Computed values

Compound & Symmetry & Theory & Energy of mixing from PbF2 and BaF2 in the Fm-3m structure [meV/atom] \\
\hline
PbBaF4 & P4/mmm & vdW-DF & 4.832 \\